| Compound | Space group | Case | Method | Remark | Result |
|---|---|---|---|---|---|
| HfN<sub>2</sub>Zr | P4/mmm | neutral Hf vacancy defect (VHf), biaxially strained by +1% in the (001) plane, cell of 32 atoms | DFT (PBE) | - | density of states within about 0.4 eV of the Fermi level 0.301 states/eV per atom |
| AlBN<sub>2</sub> | Amm2 | - | r2SCAN+rVV10 | - | density 2.579 g/cm³; mean distance to the nearest neighbour 1.549 Å; lattice constant a 6.174 Å; lattice constant b 8.439 Å; lattice constant c 4.880 Å; mean distance from B to its 3 nearest neighbours 1.489 Å |
| tetragonal potassium hydrogen difluoride (100) | - | d<sub>slab</sub> = 5.5 Å | DFT (r2SCAN) | - | surface energy 0.28 J/m² |
| N<sub>3</sub>TiVZr | P3m1 | - | DFT (PBEsol) | - | lowest optical phonon at the zone centre (negative if imaginary) 165.9 cm⁻¹ |
| berndtite (tin disulfide) | P-3m1 | 2D slab, 1L | PBE+D3(BJ) | - | mean distance to the nearest neighbour 2.583 Å; height between the outermost atoms 2.970 Å; lattice constant a 3.661 Å |
| Al<sub>2</sub>GaInO<sub>6</sub> | R3 | - | PBE+D3(BJ) | - | computed band gap 2.86 eV |
| Ir<sub>2</sub>Si<sub>2</sub>TaZr | Pmn2<sub>1</sub> | - | MACE-MPA-0 (machine-learned potential) | - | volume 15.5 Å³ per atom |
| HfSeTe | P3m1 | 2D slab, N = 5 layers | rev-vdW-DF2 | - | density of states at the Fermi level 0.239 states/eV per atom |
| Mg<sub>2</sub>O<sub>3</sub>Zn | P2<sub>1</sub>/m | neutral Zn vacancy defect (VZn), 24 atoms per supercell | optB88-vdW | - | net spin moment of the cell 1.995 μB; largest spin moment on one atom 0.246 μB |
| SSeSn | - | As at the Se position (AsSe) in a sheet, As doping level: 14.3% | DFT (PBEsol) | doubtful | net spin moment of the cell 0.377 μB; largest spin moment on one atom 0.044 μB |
| Co2Ni3Si10 | C2/m | - | DFT (PBE) | - | lattice constant a 6.600 Å; lattice constant b 3.810 Å; lattice constant c 15.74 Å |
| GeO<sub>4</sub>Zr (100) | Cmmm | d<sub>slab</sub> = 6.5 Å | DFT (PBE) | doubtful: it includes the strain energy of another functional's geometry | surface energy 0.51 J/m² |
| Al<sub>2</sub>As<sub>2</sub>GaP (11-20) | P3m1 | d<sub>slab</sub> = 5.9 Å | DFT (PBE) | - | ionization potential 5.29 eV |
| IrMoO5 | Amm2 | neutral Ir vacancy, 28-atom cell | DFT (PBEsol) | - | mean outward shift of the defect site's first shell of neighbours 0.096 Å; largest shift of a host atom 0.233 Å |
| Ti2STeSe2 | - | sheet | DFT (PBE) | doubtful | work function 5.15 eV |
| GeNi<sub>3</sub>PdSi (010) | P2<sub>1</sub>/m | d<sub>slab</sub> = 7.5 Å | DFT (LDA) | - | work function 4.92 eV |
| AlGa<sub>6</sub>InN<sub>8</sub> | P-42m | neutral Ga vacancy defect (VGa) (site 2 of 3), 32 atoms per supercell | DFT (PBEsol) | - | net spin moment of the cell 1 μB; largest spin moment on one atom 0.228 μB |
| perovskite calcium manganite (100) | Pnma | d<sub>slab</sub> = 8.0 Å | DFT (LDA) | not the ground state | electron affinity 5.71 eV |
| CuAl2-type RhZr<sub>2</sub> (101) | - | d<sub>slab</sub> = 10.5 Å | DFT (LDA) | - | density of states within about 0.2 eV of the Fermi level 1.293 states/eV per atom |
| GeSb<sub>2</sub>Te<sub>4</sub> (GST124) | R3m | 2D slab, 1L | rev-vdW-DF2 | doubtful | ionization potential 4.78 eV |
| CoCu (100) | C2/m | d<sub>slab</sub> = 16.2 Å | DFT (r2SCAN) | - | net moment 0.89 μB per atom |
| MnSe (manganese selenide) | - | (001)-oriented film, t ≈ 10 Å, outermost Mn atoms replaced with Zn | DFT (LDA) | - | work function 4.54 eV |
| Y2Mn2AlSb | Amm2 | - | MACE-MPA-0 (machine-learned potential) | - | energy of formation -0.34 eV per atom |
| MgO<sub>2</sub>Zn (11-20) | R-3m | d<sub>slab</sub> = 6.0 Å | DFT (PBEsol) | - | ionization potential 4.90 eV |